{"compound": "β′-CuZn", "system": "lithium-on-zinc substitution, 1 of 16 replaced", "method": "r2SCAN", "cell length a [Å]": 2.921, "mean distance between the dopant and its 8 nearest neighbours [Å]": 2.540, "ΔV_atom/V_atom [%]": -0.220}